DFT results

[GGA-PBE] Na2Li2Ba3SrH12 (P-4m2, tetragonal): electron effective mass = 0.40 m0
[r²SCAN+D3(BJ)] WMoS2Se2 (Pm) (remark: doubtful): electron effective mass = 0.61 m0
[GGA-PBEsol] CsK3P2O6F2 (Pmn21, orthorhombic): electron effective mass = 0.51 m0
[PBE+D3(BJ)] In4AlGaSe3S3 (Cm): electron effective mass = 0.30 m0
[r2SCAN meta-GGA] In6P4SbAs (C222, orthorhombic): electron effective mass = 0.04 m0
[PBE+D3] Bi2Sb2S3TeSe2 (Pm): electron effective mass = 0.20 m0
[GGA-PBEsol] hexagonal sodium antimonide: electron effective mass = 0.07 m0
[optB88-vdW] scandium indium yttrium nitride (Sc5InY2N8) (Pm, monoclinic): electron effective mass = 0.26 m0
[r2SCAN meta-GGA] Y5In3O12 (P1): electron effective mass = 0.42 m0
[GGA-PBE] yttrium lutetium vanadium oxide (YLuV2O8) (I-4, tetragonal): electron effective mass = 2.55 m0
[r2SCAN meta-GGA] KRbSn2O3 (R-3m): electron effective mass = 0.31 m0
[GGA-PBEsol] barium strontium hafnium oxide (Ba2SrHf3O9) (Cmmm, orthorhombic): electron effective mass = 0.46 m0
[DFT-LDA] Li2CuAgGa4S8 (Amm2, orthorhombic): electron effective mass = 0.20 m0
[mBJ] GeTiN2O (P21, monoclinic) (remark: doubtful): electron effective mass = 3.32 m0
[GGA-PBE] GeSi2N4 (Pm, monoclinic): electron effective mass = 0.40 m0
[r²SCAN+D3(BJ)] SnSSe (C2/m, monoclinic), two-dimensional structure, 3L (remark: doubtful): electron effective mass = 0.35 m0
[r2SCAN meta-GGA] zirconium molybdenum tungsten oxide (Zr2MoWO10) (Cm, monoclinic) (remark: doubtful): electron effective mass = 1.12 m0
[r²SCAN+D3(BJ)] Hf2TiS3Se3 (Cm, monoclinic): electron effective mass = 0.56 m0
[GGA-PBE] lead hafnium zirconium sulfide (Pb4Hf3ZrS12) (Pm, monoclinic): electron effective mass = 0.69 m0
[GGA-PBE] lanthanum hafnium titanium oxide (La4HfTi3O14) (R-3m, rhombohedral): electron effective mass = 1.02 m0
[LAK] Mg6SeSTe4 (Cm, monoclinic) (remark: doubtful): electron effective mass = 0.26 m0
[GGA-PBE] Ca6As3BrCl2 (P31m, trigonal) (remark: doubtful): electron effective mass = 0.30 m0
[GGA-PBEsol] strontium hafnium titanium oxide (Sr2HfTiO6) (I4/m, tetragonal) (remark: doubtful): electron effective mass = 0.77 m0
[DFT-LDA] beryllium zinc cadmium oxide (Be2ZnCdO4) (Pm, monoclinic): electron effective mass = 0.33 m0
[GGA-PBE] ZnCd2Ga2GeO8 (Cm, monoclinic): electron effective mass = 0.15 m0
[PBE+D4] magnesium metasilicate (C2/m, monoclinic): electron effective mass = 0.42 m0
[GGA-PBE] lanthanum aluminum gallium oxide (La2AlGaO6) (R-3, rhombohedral) (remark: doubtful): electron effective mass = 2.02 m0
[GGA-PBE] ZrSiN2O (Cc): electron effective mass = 2.27 m0
[GGA-PBEsol] calcium magnesium hydride (CaMgH4) (I41md, tetragonal) (remark: doubtful): electron effective mass = 0.60 m0
[GGA-PBE] Al10As2Sb5P3 (Pm, monoclinic) (remark: doubtful): electron effective mass = 0.26 m0
[GGA-PBEsol] InGaAlAs3 (Pm): electron effective mass = 0.04 m0
[rev-vdW-DF2] MoSeTe (P63mc, hexagonal): electron effective mass = 0.53 m0